Simulation summary

Task: estimate the r²SCAN result for Ta2PtAl3 in R-3m.
Answer: absorption of a small sphere in water (400 to 700 nm) 14 μm²/μm³ and absorption of a small sphere in water (700 to 1350 nm) 4.2 μm²/μm³

Task: estimate the r2SCAN+rVV10 result for GaMo3Te3 in P63/m.
Answer: mean Bader basin volume (Ga) 22.8 Å³, mean Bader basin volume (Mo) 15.2 Å³ and mean Bader basin volume (Te) 33.3 Å³

Task: estimate the r2SCAN+rVV10 result for KTlGeTe2S in C2/m.
Answer: calculated least direct gap 1.31 eV and calculated band gap with spin-orbit coupling 1.15 eV

Q: What does r2SCAN+rVV10 give for (C10H10N2)(C4O4) in P-1?
A: The formation energy is -0.20 eV per atom.

Q: What does r2SCAN+rVV10 give for ordered Ta0.5Nb0.5S2 in P-6m2?
A: The reflectance (450 nm) is 32 %, the reflectance (550 nm) is 28 %, the reflectance (633 nm) is 28 % and the reflectance (650 nm) is 28 %.

Q: What does HSE06 give for In2HfI4Br2 in C2/m?
A: The calculated band gap is 2.69 eV.

Q: What does r²SCAN give for La2ZnIn in Fm-3m?
A: The elastic constant (C11) is 62.2 GPa, the elastic constant (C12) is 41.6 GPa and the elastic constant (C44) is 31.6 GPa.

Task: estimate the r²SCAN result for V3Mn4Fe in P4/mmm.
Answer: interband ε2 (3 eV) 23 and interband ε2 (5 eV) 9.0

Task: estimate the HSE06 result for Ca4Ni3(CN)2C in C2/m.
Answer: calculated band gap 0.00 eV

Q: What does r2SCAN+rVV10 give for Na3CeSc3Se8 in R-3m?
A: The energy above hull is 46 meV/atom, the cohesive energy is 4.61 eV/atom and the density is 4.39 g/cm³.

Task: estimate the r2SCAN+rVV10 result for Sr2BiTe in Cmcm.
Answer: density 5.78 g/cm³

Task: estimate the r²SCAN result for Pd4CuGaP in P4/mmm.
Answer: elastic constant (C11) 228 GPa, elastic constant (C12) 155 GPa, elastic constant (C13) 144 GPa, elastic constant (C33) 220 GPa, elastic constant (C44) 51.6 GPa and elastic constant (C66) 71.8 GPa

Q: What does r2SCAN+rVV10 shifted to the HSE06 gap give for NaIn2PaSe4 in P2/m?
A: The calculated onset above band gap is 0.77 eV, the onset of direct absorption at 10 per μm is 2.18 eV, the direct absorption at 589 nm is 5.9 per μm and the efficiency of an ideal solar cell 0.5 μm thick by direct absorption is 13.3 %.

Q: What does r2SCAN+U give for AcCr(PO4)2 in P-3?
A: The energy above hull is 0.0 meV/atom, the density is 5.25 g/cm³ and the formation energy with spin-orbit coupling is -2.949 eV/atom.

Q: What does r²SCAN give for Pd4ZnAl3 in R-3m?
A: The field gradient Vzz (Zn) is 0.20 ×10²¹ V/m², the field gradient's asymmetry (Zn) is 0.00, the quadrupole coupling size (Zn) is 0.590 MHz and the highest NQR line (Zn) is 0.177 MHz.

Task: estimate the r2SCAN+U result for Sr2CuNpO6 in C2/m.
Answer: electrons per atom (filled shells, Cu 3d) 9.2, band centre from the valence band top (filled shells, Cu 3d) -3.55 eV, electrons per atom (filled shells, Np 6d) 1.7, band centre from the valence band top (filled shells, Np 6d) -3.77 eV, electrons per atom (filled shells, Np 5f) 3.7 and band centre from the valence band top (filled shells, Np 5f) -1.73 eV